First-principles data

hybrid DFT (HSE06) predicts that an orthorhombic ordered ZnS0.2Te0.8(100) slab [Imm2] (6.3 Å thin film) has a valence band maximum below the vacuum level of 5.92 eV. DFT (LDA) gives the (11-20) surface of CsLi2BiBr6 [R-3] (10.4 Å film) a valence band maximum below the vacuum level of 6.81 eV.